DFT results

r2SCAN on r2SCAN+rVV10 geometries gives a surface O atom (bonded to 2 Al, and to Al of the adsorbate; accepting an H bond from O; 0.1 Å above the adsorbate-free surface's top heavy atom) beside the adsorbed product of the step O-SiMe3* + Al2Me6 → O-Al2Me5* + SiMe4 (earlier: SiMe3(NMe2) binds at O-H and loses NMe2 as HNMe2) on hydroxylated α-Al2O3(0001) slab carrying 15.3 bridging OH groups per square nanometer of surface (coverage 0.73 per nm²) (remark: the product may have lower forms) a ground-state Bader charge of O of -1.65 e and a QTAIM charge of O in the presence of the core hole, including the hole's charge of -0.94 e.
r2SCAN on r2SCAN+rVV10 geometries gives a surface O atom (bonded to Si; accepting an H bond from N, accepting 2 H bonds from O; level with the adsorbate-free surface's top heavy atom) beside reacted HNEt2 (turned into C4H12N (with H from the slab, with no bond to the surface)) on OH-terminated α-cristobalite SiO2(101) bearing 4.9 single Si–OH groups per square nanometer (coverage 0.61 per nm²) (remark: other products may be lower) a ground-state Bader charge of O of -1.53 e and a QTAIM charge of O in the presence of the core hole, including the hole's charge of -0.85 e.
r2SCAN on r2SCAN+rVV10 geometries gives a surface O atom (bonded to 2 Hf, and to Hf of the adsorbate; level with the adsorbate-free surface's top heavy atom) beside the adsorbed product of the step HfCl4 → HfCl3* + Cl* on pristine (-111) facet of m-HfO2 (coverage 0.76 per nm²) (remark: the product may have lower forms) a ground-state Bader charge of O of -1.25 e and a QTAIM charge of O in the presence of the core hole, including the hole's charge of -0.77 e.
r²SCAN predicts that an O(i)-O(i) pair in m-ZrO2 (charge -2, atom: O with 3 Zr at 2.08 to 2.28 Å and 4 O at 2.40 to 2.62 Å, 2.4 Å from the defect) has a ground-state Bader charge of O of -1.29 e and a change in O Bader charge relative to the perfect crystal of 0.01 e.
r²SCAN predicts that an O(i)-O(i) pair in bixbyite In2O3 (charge 0) has an avg. Bader charge (2 O sites, 1.4 Å from defect center) of -0.69 e, a q_Bader(O) for one atom 1.7 Å from the defect center of -0.74 e, a q_Bader(O) for one atom 2.1 Å from the defect center of -0.74 e, an avg. Bader charge (2 In sites, 2.1 Å from defect center) of 1.96 e, a q_Bader(O) for one atom 2.5 Å from the defect center of -1.28 e and a q_Bader(O) for one atom 2.7 Å from the defect center of -1.28 e.
r2SCAN on r2SCAN+rVV10 geometries gives a surface O atom (bonded to 3 Ir, and to Sn of the adsorbate; level with the adsorbate-free surface's top heavy atom) beside intact adsorbed Sn(NMe2)4 on Ir(111), with a quarter layer of O in fcc hollows (2×2) (coverage 0.98 per nm²) (remark: partly dissociated, with a bond stretched by over 18%) a ground-state Bader charge of O of -0.91 e and a QTAIM charge of O in the presence of the core hole, including the hole's charge of -0.69 e.
r²SCAN predicts that a N(O)-V(O) pair in HfZrO4 (Pc) (polar orthorhombic phase, Hf and Zr in alternate (001) planes, charge +1, on the O site with 2 Hf at 2.04 to 2.13 Å and 1 Zr at 2.17 Å and the O site with 2 Hf at 2.13 to 2.25 Å and 2 Zr at 2.13 to 2.26 Å) has a q_Bader(O) for one atom 3.7 Å from the defect center of -1.32 e, a q_Bader(O) for one atom 3.9 Å from the defect center of -1.33 e, a q_Bader(Zr) for one atom 4.7 Å from the defect center of 2.68 e and a q_Bader(O) for one atom 5.3 Å from the defect center of -1.31 e.
r2SCAN on r2SCAN+rVV10 geometries gives an O atom (bonded to H and C, and to W of the surface) of intact adsorbed EtOH on adsorbate-free W(110) (coverage 0.88 per nm²) a ground-state Bader charge of O of -1.25 e, a QTAIM charge of O in the presence of the core hole, including the hole's charge of -0.88 e and a core-hole-induced increase in the adsorbate's Bader electron count (overestimates CT) of 0.45.
r²SCAN predicts that an Al(Zn)-Mg(Zn) pair in InGaZnO4 (P2/m) (Ga and Zn ordered in rows, charge +1) has a q_Bader(O) for one atom 1.0 Å from the defect center of -1.51 e, a q_Bader(O) for one atom 2.4 Å from the defect center of -1.44 e, a q_Bader(O) for one atom 2.5 Å from the defect center of -1.42 e, an avg. Bader charge (2 O sites, 2.6 Å from defect center) of -1.35 e, an avg. Bader charge (2 O sites, 2.7 Å from defect center) of -1.34 e and an avg. Bader charge (2 Ga sites, 2.8 Å from defect center) of 1.92 e.
r2SCAN on r2SCAN+rVV10 geometries predicts that an O atom (bonded to Ru, and to Si of the surface; one of 2 alike) of intact adsorbed RuO4 on H–Si(111) (one Si–H bond per top-layer atom) (coverage 0.87 per nm²) (remark: at best metastable, as a reacted form is lower; a bond of the surface opens; less sure, as electrons probably drifted into a level that the hole pulls down) has a QTAIM charge of O in the presence of the core hole, including the hole's charge of -0.74 e and a core-hole-induced increase in the adsorbate's Bader electron count (overestimates CT) of 0.31.
r²SCAN predicts that an O atom (bonded to 1 Nb at 2.04 Å and 3 Mo at 2.09 to 2.16 Å; bonded to the added Nb; 1.3 Å outside the electrode's outer plane) at Nb on Al's site (2.1 Å into the amorphous Al2O3 from the electrode's outer plane) in a stack of Mo(110)–amorphous Al2O3–Mo(110) junction with O added at an areal density of 6.2 nm⁻² (remark: one small model of the interface; the stack has a lower, rebuilt form) has a ground-state Bader charge of O of -1.20 e.
r²SCAN gives an O atom (bonded to 3 Hf at 2.04 to 2.15 Å; 3.1 Å from the defect's centre; 4.4 Å into the monoclinic HfO2(010) from the electrode's outer plane) at an O vacancy (4.3 Å into the monoclinic HfO2(010) from the electrode's outer plane) in a stack of (010)-oriented monoclinic HfO2 between two (001)-oriented TiN electrodes (remark: one small model of the interface; the stack has a lower, rebuilt form; includes a wider rearrangement of the stack) a ground-state Bader charge of O of -1.38 e.